Computed values

Nb-Al compound NbAl<sub>3</sub> (I4/mmm), (101)-oriented surface, outer planes as cut: Al/Al/Al/Nb at depths of 0.0/0.9/1.8/2.6 Å, axes: 3.8 × 3.8 × 8.6 Å / RPBE//rev-vdW-DF2 (remark: not checked against measurements) / surface energy (at mid-range chemical potentials) 1.72 J/m2
gaseous GaHI⁺, singlet, cation of: hydridoiodogallium / ωB97X-D3(BJ) / harmonic wavenumber (mode 1 of 4 in ascending order) 328 cm-1 / harmonic wavenumber (mode 2 of 4 in ascending order) 446 cm-1 / harmonic wavenumber (mode 3 of 4 in ascending order) 447 cm-1 / harmonic wavenumber (mode 4 of 4 in ascending order) 2165 cm-1
Ti substituting for Ru at the coincidence interface of RuAl(110) with Ti-terminated TiN(111), one solute atom per 1.64 nm², matched at 13:21 surface cells, rotated by 11.3°, TiN strained by 1.7% and -1.2% / r²SCAN (remark: not checked against measurements; an idealized interface, with no sites tried inside the TiN; the conductor would break within itself first) / free-surface segregation energy from a substitutional site in bulk RuAl (negative if bound) (solute on the RuAl fracture surface) -0.90 eV
aqueous cleavage of the Sn-O bond of Sn(OH)3-OZn(OH)(H2O)2 (a cluster model of an oxide of In, Ga, Zn or Sn, such as IGZO or ITO) by HCl, 3 further explicit waters, etchant at 1 mol/L, its parts already together, a path on which the metal first binds the new group / ωB97M-V/C-PCM//B3LYP-D4 (remark: this method missed its lab check; the change with temperature is unreliable; the metal has fewer neighbors than in many solids, so may react far more easily than its film; the metal may hold too few waters; ωB97M-V's barriers on metals are below measured ones; forms with a further bridge, which can be much lower, were left out) / log10 of the Eyring rate per bond in s⁻¹ (80 °C, 1 mol/L of preassociated etchant) 3.2
gaseous Se(iPr)Cl, name: chloro(isopropyl)selenium / ωB97M-V without VV10//ωB97X-D3(BJ) / dipole moment 2.44 D
gamma2′-AuCd, (001) top surface, current in that plane and perpendicular to [010], single crystal with fully diffuse surfaces / r2SCAN + a Boltzmann size-effect model (remark: not checked against measurements; its bulk resistivity comes from a calculation that missed its lab check) / square-wire resistivity at 295 K (5 nm wide) 26.0 μΩ cm / square-wire resistivity at 295 K (10 nm wide) 16.1 μΩ cm / square-wire resistivity at 295 K (20 nm wide) 11.2 μΩ cm
aqueous cleavage of the Si-Ge bond of Si(OSiH3)3-GeH3 (a cluster model of SiGe under its native oxide) by HF, 3 further explicit waters, etchant at 1 mol/L, associative path / ωB97M-V/SMD//B3LYP-D4 (remark: this method missed its lab check; the change with temperature is unreliable; ωB97M-V's barriers for Ge and SiGe are far above those from measured etch rates) / Gibbs energy barrier at 80 °C (largest rise from the reactants or any minimum reached first) 88.5 kJ/mol / log10 of the Eyring rate per bond in s⁻¹ (80 °C, 1 mol/L of etchant) -0.2
gas-phase dissociative ionization e⁻ + InMe2(nPr) → InMe2 + nPr⁺ (rearranged) + 2 e⁻ / B2GP-PLYP-D3(BJ)//ωB97X-D3(BJ) (remark: not checked against measurements) / thermochemical threshold energy at 0 K 9.68 eV